Computed values

Calculations on C16H15N (space group P21, No. 4) with r2SCAN+rVV10 shifted to the HSE06 gap yield a refractive index at long wavelengths of 1.86, an electronic permittivity of 3.46, a refractive index at 589 nm of 1.95, a birefringence at long wavelengths of 0.517, a birefringence at 589 nm of 0.654 and a Abbe number of 11.